DFT results

* Zn7S3Se4 [Imm2, no. 44], +1% biaxial strain in the (001) plane, other dimensions held: MACE-MPA-0+D3(BJ) (machine-learned potential) energy difference ΔE with respect to the unstrained lattice 1.954 meV/atom, average in-plane normal stress (+ tensile, − compressive) 1.429 GPa
* C12H12O4 [C2/m, no. 12], at 4.5 GPa: HISS+SOC (remark: doubtful) hole effective mass (harmonic mean over directions) 1.373 m0
* NbMo3 [Immm, no. 71]: PBEsol enthalpy of formation -0.09 eV atom⁻¹
* Hf2Pt2S3Se5 [P3m1, no. 156], +1% uniaxial strain along [1-100]: HSE06+D3 theoretical minimum direct band gap 1.612 eV, energy difference ΔE with respect to the unstrained lattice 0.928 meV/atom, uniaxial stress (tension positive) 1.357 GPa
* MgMoSe4 [P2/c, no. 13]: PET-MAD-S 1.6 (machine-learned potential) minimum optical phonon frequency ω_min at the Γ point (imaginary modes negative) 33.25 cm⁻¹
* BAlPSb [I212121, no. 24]: PET-OMat-S (machine-learned potential) longitudinal sound speed in the polycrystalline material 6.102 km s⁻¹, aggregate shear-wave velocity VS 3.550 km s⁻¹, elastic-constant Debye temperature TD 435.8 K
* CsClF6 [R-3m, no. 166]: SCAN0 lowest photon energy hν with α ≥ 10 μm⁻¹ 5.490 eV, reflectance at 589 nm 6.662 %, 589 nm refractive index 1.696, extinction coefficient at 589 nm 0.000, 193 nm refractive index 0.449, extinction coefficient at 193 nm 0.180
* CaPt2ZnGa [P4/nmm, no. 129]: r2SCAN+D3(BJ) enthalpy of formation -0.88 eV atom⁻¹
* CdN3 [P21/c]: r2SCAN+D3(BJ) hole effective mass (harmonic mean over directions) 0.507 m0
* ZnZrN2 [I41/amd, no. 141]: HSE06 (remark: doubtful: it includes the strain energy of another functional's geometry) enthalpy of formation -1.00 eV atom⁻¹
* TaCo3 [R-3m, no. 166]: r2SCAN enthalpy of formation -0.07 eV atom⁻¹
* Cu3AgPb2Te6 [P1, no. 1], +1.5% uniaxial strain along [001]: HSE06 theoretical band-gap energy 0.00 eV